{"compound": "alpha-quartz SiO2", "space_group": "P3121, No. 152", "method": "PBEsol", "relative total energy (P6222 phase taken as zero) [meV per atom]": -9.96}
{"compound": "rutile GeO2", "space_group": "P42/mnm, No. 136", "method": "PBE", "relative total energy (P6222 phase taken as zero) [meV per atom]": -71.05}
{"compound": "rutile SnO2", "space_group": "P42/mnm, No. 136", "method": "rigid-ion Morse (force field)", "relative total energy (P6222 phase taken as zero) [meV per atom]": -521.2}